Q: What does r2SCAN+rVV10 give for trimethylaluminium on clean TiN(100) (coverage 0.86 per nm², intact) (remark: this method missed its lab check)?
A: The E$_{ad}$ with ½ E(Al2Me6) as the gas-phase reference is -1.59 eV.

Task: estimate the r2SCAN+rVV10 result for acetic acid adsorbed on α-cristobalite SiO2(101) with 4.9 F per nm² (coverage 0.61 per nm², intact).
Answer: slab deformation energy 0.07 eV, ΔE$_{def}$ of the adsorbate 0.01 eV, interaction energy of the deformed adsorbate and surface -0.63 eV and change in nonlocal dispersion energy on adsorption -0.19 eV

Task: estimate the HSE06 ΔSCF on r2SCAN+rVV10 geometries result for a C atom (in C12H30HfN3; bonded to 3 H and C; one of 6 alike) of the adsorbed product of the step N-H* + Hf(NEt2)4 → N-Hf(NEt2)3* + HNEt2 on β-Si$_{3}$N$_{4}$(0001) surface with 6.0 NH$_{2}$ and 6.0 NH groups per nm² (coverage 0.67 per nm²) (remark: not checked against measurements; the product may have lower forms).
Answer: core-level C 1s binding-energy shift (relative to C bonded to 3 H and C in gaseous Hf(NEt2)4) -1.14 eV

Q: What does CCSD(T)//ωB97X-D3(BJ) give for the gas-phase dissociative ionization e⁻ + AsH(vinyl) → As(vinyl)⁺ + H + 2 e⁻ (remark: not checked against measurements)?
A: The thermochemical onset at 0 K is 11.21 eV.

Q: What does ωB97M-V//ωB97X-D3(BJ) give for the gas-phase dissociative electron attachment e⁻ + SnCl3(OMe) → SnCl3⁻ + OCH3 (remark: not checked against measurements)?
A: The thermochemical onset at 0 K is -1.08 eV.

Task: estimate the HSE06 ΔSCF on r2SCAN+rVV10 geometries result for a surface O atom (bonded to 3 Al, and to Zr of the adsorbate; 0.1 Å below the adsorbate-free surface's top heavy atom; one of 3 alike) beside reacted ZrCp(NMe2)3 (split into C6H18N3Zr (on Al and O) and C5H5 (on Al)) on bare α-Al2O3(0001) (coverage 0.73 per nm²) (remark: its lab check passed, but had no case like this; other products may be lower).
Answer: oxygen 1s ionisation energy referred to the adsorbate-free surface's vacuum level after calibration against a single measured line 535.87 eV and O 1s core-level shift with respect to the substrate line 0.63 eV

Task: estimate the scalar-relativistic r2SCAN result for the isolated neutral K–Br diatomic system (lowest electronic state found, positive if the Br end is positive).
Answer: electric dipole moment at an internuclear distance of 0.5 Å -1.49 D, electric dipole moment at an internuclear distance of 0.6 Å -1.19 D, electric dipole moment at an internuclear distance of 0.7 Å -1.74 D, electric dipole moment at an internuclear distance of 0.8 Å -1.50 D, electric dipole moment at an internuclear distance of 0.9 Å -1.36 D and electric dipole moment at an internuclear distance of 1 Å 0.31 D

Q: What does HSE06 hybrid DFT give for HfO$_{2}$:Y,P (9.38 and 9.38 cat%, respectively) in the monoclinic P21/c phase (stress-free, one quasi-random Hf26Y3P3O64 cell) (remark: not checked against measurements)?
A: The ⟨ε$_{∞}$⟩ is 4.00.